First-principles data

- Ga2In4Te3Se3 (Cm), two-dimensional structure, N = 2 layers: rVV10 (remark: doubtful) VBM depth below vacuum 5.10 eV
- CdBa2Sb2 (Cmc21), (100) facet, 4.9 Å slab: HSE VBM depth below vacuum 3.04 eV